Computed values

BEEF-vdW run on PbVO₃ (P2₁/m) finished: largest local magnetic moment (spin contribution) = 1.000 μ_B
HSE06 run on SrVS₃ (Cmc2₁) finished: largest local magnetic moment (spin contribution) = 1.207 μ_B
r2SCAN run on Sr₂CoGa₂O₆ (C2/m) finished: largest local magnetic moment (spin contribution) = 2.682 μ_B
PBEsol run on KGeVCl6 (C2), spins up-up-down-down finished: largest local magnetic moment (spin contribution) = 1.904 μ_B